Q: What does r²SCAN give for the 193Ir Mössbauer spectrum of Y2NiIrAl (#44)?
A: The isomer shift at Ir nuclei with respect to a metallic Ir absorber is 1.67 mm/s.

Task: estimate the r²SCAN result for the 193Ir Mössbauer spectrum of Ni6RhIr (#187).
Answer: isomer shift at Ir nuclei with respect to a metallic Ir absorber 0.75 mm/s

Task: estimate the r²SCAN result for the 193Ir Mössbauer spectrum of Ca2IrCu (P4/mmm).
Answer: isomer shift at Ir nuclei with respect to a metallic Ir absorber 1.23 mm/s

Task: estimate the r²SCAN result for the 193Ir Mössbauer spectrum of Ti6FeIr (#139).
Answer: isomer shift at Ir nuclei with respect to a metallic Ir absorber 2.41 mm/s

Q: What does r²SCAN give for the 193Ir Mössbauer spectrum of FeNiIr4Ga2 (P4/mmm)?
A: The isomer shift at Ir nuclei with respect to a metallic Ir absorber is -0.86 mm/s.

Task: estimate the r²SCAN result for the 193Ir Mössbauer spectrum of Ca2RhIrZn (#44).
Answer: isomer shift at Ir nuclei with respect to a metallic Ir absorber 1.57 mm/s

Task: estimate the r²SCAN result for the 193Ir Mössbauer spectrum of Mg3Ni2IrIn3 (P-62m).
Answer: isomer shift at Ir nuclei with respect to a metallic Ir absorber 0.15 mm/s

Q: What does r²SCAN give for the 193Ir Mössbauer spectrum of Zr6Ru5Ir (#71)?
A: The isomer shift at Ir nuclei with respect to a metallic Ir absorber is 1.48 mm/s.